First-principles data

## La4Rh2Cu3Au (Cm), biaxially strained by +1% in the (001) plane
DFT-PBEsol results
density of states within about 0.2 eV of the Fermi level: 0.631 states/eV per atom
energy relative to the unstrained cell: 0.998 meV/atom
mean in-plane stress, positive in tension: 0.797 GPa

## Ge3SiC6 (R3m)
TPSS results
density of states within about 0.2 eV of the Fermi level: 0.136 states/eV per atom